First-principles data

LaAlSi2 (P-3m1) by DFT (r2SCAN) -> calculated Eg 0.0 eV
ZnCd5Te3SSe2 (Cm, no. 8) by HISS+SOC -> calculated Eg 1.5 eV
ZnMnCl2 (C2/m, no. 12), on the lattice of MnHgCl2 by PBEsol+DMFT -> calculated Eg 1.2 eV
SrBa3I4Br4 (Pm, no. 6) by r2SCAN+D3(BJ) -> calculated Eg 4.0 eV
PdPtCo2Si2 (P4mm, no. 99), +1.5% uniaxial strain along [110] by hybrid DFT (HSE06) -> calculated Eg 0.0 eV
RuIrW2 (Cmmm, no. 65) by DFT-PBEsol -> calculated Eg 0.0 eV
Cs3Cl2I (P-3m1) by hybrid DFT (HSE06) -> calculated Eg 4.9 eV
BaCu2Al (R-3m) by HSEsol -> calculated Eg 0.0 eV
half-Heusler LiCdAs (F-43m) by DFT-PBEsol -> calculated Eg 0.0 eV
α-copper indium diselenide by hybrid DFT (HSE06) -> calculated Eg 0.8 eV [measured: band gap 1.04 eV (chalcopyrite, 300 K)]
ordered Ga0.75Al0.25As (P3m1, no. 156) by r2SCAN0 -> calculated Eg 2.4 eV [measured: Ga0.75Al0.25As (alloy, F-43m): band gap 1.81 eV (film, 300 K, direct, reflectivity)]
WVCN (Pmn21, no. 31) by DFT (r2SCAN) -> calculated Eg 0.0 eV